diamond cubic Si [Fd-3m], Sn on Si's site next to Te on Si's site, in its lowest form at each charge; DD-r²SCAN; relaxation volume in charge state 0: 21.6 Å³; formation energy sensitivity to equibiaxial tensile strain in the (001) plane for the defect with charge 0, ∂E_form/∂ε: -169 meV/%; rate of change of the formation energy with uniaxial-stress tensile strain along [110], q = 0, lowest value over orientations: -106 meV/%; strain derivative of the defect formation energy for uniaxial stress along [110] (tensile strain positive), charge state 0, maximum over defect orientations: -53 meV/%
reaction NiCl2(g) + H2O(g) → Ni(s) + 1/2 O2(g) + 2 HCl(g); rev-vdW-DF2 (remark: this method missed its lab check, putting depositions too far uphill); ΔE_rxn (electronic): 1.00 eV; reaction Gibbs energy at 200 °C with all gaseous species at partial pressures of 1 bar: 0.70 eV; reaction Gibbs energy at 300 °C with all gaseous species at partial pressures of 1 bar: 0.67 eV; reaction Gibbs energy at 400 °C with all gaseous species at partial pressures of 1 bar: 0.64 eV
CH3Cl* → CH3* + Cl* on the Mo/Si-terminated (110) surface of tetragonal MoSi2; harmonic transition-state theory on optB88-vdW//rev-vdW-DF2 (remark: the same calculation in rev-vdW-DF2 missed its lab check on barriers); log10 kf(200 °C) in s⁻¹: 7.6; log10 kf(300 °C) in s⁻¹: 8.8; log10 kf(400 °C) in s⁻¹: 9.6; log10 of the reverse rate coefficient in s⁻¹ per surface site at 300 °C, for unit coverages of the reacting species: -1.2; log10 of the reactive sticking coefficient at 300 °C: -0.4
gas-phase silyl group transfer between ReCl5 and SiHCl3 producing Re(SiCl3)Cl4 and HCl; ωB97X-D3(BJ); H–Cl internuclear separation for the new bond in the second-listed product: 1.28 Å; Mayer bond order of the second product's new hydrogen–chlorine bond: 0.99
fluorine-terminated m-HfO2(-111) with a F surface density of 18.3 nm⁻², reaction Hf(OCH3)* + F* + Si(CH3)3(OCH3)(g) → Hf(OCH3)2* + SiF(CH3)3(g) at a top Hf atom (originally bonded to 6 F; already out on the surface, 6.3 Å from its lattice site), after surface restructuring, in a cell of 1.31 nm²; RPBE//r²SCAN+rVV10 (remark: not checked against measurements; includes a rearrangement of the surface; the surface has many rebuilt forms, and lower ones may exist; the surface is metastable, as it has a lower form); ΔE_rxn for the ligand-uptake step: 0.09 eV
monoclinic gallium sesquioxide, Na_Ga, octahedral Ga position, charge q = 0, defect density 1e20 cm⁻³; HSE06 (partly with r²SCAN force constants) + T-matrix and Boltzmann transport (remark: the same calculation in r2SCAN missed its lab check; rough, as an atom is too loosely held to be harmonic); mean phonon-defect scattering rate at 1.5 THz (mass perturbation only): 0.17 ns⁻¹; mean phonon-defect scattering rate at 2 THz (mass perturbation only): 0.59 ns⁻¹; mean phonon-defect scattering rate at 3 THz (mass perturbation only): 2.5 ns⁻¹; mean phonon-defect scattering rate at 4 THz (mass perturbation only): 12 ns⁻¹; mean phonon-defect scattering rate at 6 THz (mass perturbation only): 47 ns⁻¹
bare NiSi(010), in the setting Pnma, whose b is the shortest axis, F atom (bonded to C; one of 3 alike) of intact adsorbed CF3, coverage 0.89 per nm²; r²SCAN ΔSCF on r²SCAN+rVV10 geometries (remark: not checked against measurements; the thin slab distorts; the surface is metastable, as it has a lower form; at best metastable, as a reacted form is lower); F 1s BE shift (after adding the work function of the surface without adsorbates, reference: F attached to H in HF vapor): -2.91 eV; F 1s BE shift, initial-state part (adsorbate-free surface WF added, reference: F bonded to H in gas-phase HF): 1.02 eV; electronic relaxation part of the work-function-corrected fluorine 1s XPS shift vs. F attached to H in HF vapour (Φ of the adsorbate-free surface added): -3.93 eV
hydroxylated α-cristobalite SiO2(101) (single silanols, 4.9 OH/nm²), Ru atom (in HORu; bonded to O, and to O of the surface) of the adsorbed product of the step O-Ru(C5H5)* + H2O + H2O → O-Ru(OH)* + CpH + H2O (earlier: RuCp2 binds at O-H and loses Cp as CpH), adsorbed at an areal density of 0.61/nm²; r²SCAN ΔSCF on r²SCAN+rVV10 geometries (remark: not checked against measurements; the product may have lower forms; less sure, as electrons probably drifted into a level that the hole pulls down; about the mean of a spin-split line; functionals disagree widely; less sure for a transition metal in a compound); core-level Ru 3d5/2 binding-energy shift (relative to Ru bonded to 10 C in gaseous RuCp2): 2.58 eV; final-state (screening) part of the Ru 3d5/2 shift (relative to Ru bonded to 10 C in gaseous RuCp2): 0.39 eV
non-polar orthorhombic HfO2 (space group Pbcn) co-doped with 6.25 cat.% Al and 6.25 cat.% Ta, in-plane cell vectors of the polar phase's (001) plane scaled by 0% biaxial strain, own orientation of lowest energy, one special quasi-random Hf28Al2Ta2O64 cell; r²SCAN+rVV10 (remark: not checked against measurements); pseudocubic lattice parameter, shortest axis: 4.979 Å; middle pseudocubic lattice parameter: 5.233 Å; maximum pseudocubic lattice parameter: 5.567 Å
Ti(NMe2)4 adsorbed on bare rutile TiO2(110), intact molecule, surface coverage 0.87 nm^-2; r²SCAN+rVV10 (remark: partly dissociated, with a bond stretched by over 18%; at best metastable, as a reacted form is lower in r2SCAN+rVV10); net charge of the adsorbed species by Bader partitioning: 0.27 e; change in vacuum level on adsorption: -1.09 eV
clean Al(111) + 7.3 O/nm², recoil ejection of O from the surface, 0.83 nm² slab at 0 K, outermost O with 3 bonds to substrate Al, launched at 10.56 eV along the outward normal, single run; r²SCAN molecular dynamics; maximum attractive force on the departing O atom: 5.67 eV/Å; upward shift of the oxygen atom where the force is largest: 0.89 Å; ejection angle from the surface normal as the O clears the surface: 14 degrees; lateral kinetic energy of the O atom as it clears the surface: 0.04 eV; substrate kinetic energy as the oxygen atom escapes from the surface: 0.85 eV; Δr_max of the slab atoms as the ejected O comes clear: 1.18 Å
regular nitrogen atom near the interface of Si4O5N2 on silicon(001), 0.6 Å into the Si from interface 1, total charge +1, reaction: H in a bond of the channel → H on the interface's N; r²SCAN (remark: one path at one site in one model; not checked against measurements); ETS − EIS: 1.37 eV
a-InGaZnO4 (6.9 OH/nm²), loss peak (mostly the C-C stretch of CH3 bonded to C) in the infrared difference spectrum (after less before, reacting groups only, field normal to the surface, 20 cm-1 line width) of the step O-SiH2(NHtBu)* + H2O → O-SiH2(OH)* + tBuNH2 (earlier: SiH2(NHtBu)2 binds at O-H and loses NHtBu as tBuNH2), in-plane cell area of 1.2 nm²; r²SCAN+rVV10 (remark: such values missed their lab check in r2SCAN+rVV10; one small patch, and a learned potential made the glass; the product may have lower forms); harmonic frequency ω: 1240 cm-1
N_O defect near the Al2O3-on-Al0.25Ga0.75N(0001) interface, 1.7 Å into the amorphous Al2O3 from interface 2, the N face, (000-1), of Al0.25Ga0.75N against Al2O3, at a site bonded to 3 Al, Fermi level at the VBM of Al0.25Ga0.75N, against N2 molecules and O2 molecules; HISS (remark: one site in one model; not checked against measurements); E_f (q = +1): 4.46 eV; E_f (q = 0): 5.23 eV
2H-aluminium nitride, V_Al–S_N center, charge 0, spin 1, about Cs symmetry, nucleus: Al with 3 N at 1.86 to 1.87 Å and 1 S at 2.25 Å, 3.83 Å from the atom with the most spin, mean of 2 alike; HSE06 (remark: the isotropic part lacks core polarization); aluminum-27 A-tensor principal value closest to zero: 1.04 MHz; intermediate-magnitude principal value of the ²⁷Al hyperfine tensor: 1.35 MHz; principal ²⁷Al hyperfine coupling of largest magnitude: 3.57 MHz
IrAl [Pm-3m], Mg on Ir's site; r²SCAN; partial charge on magnesium from Bader analysis: 1.60 e; μ(Mg): 0 μB; relaxation volume ΔV_rel: 3.8 Å³; minimum Mg-Al distance: 2.64 Å; minimum Mg-Ir distance: 2.97 Å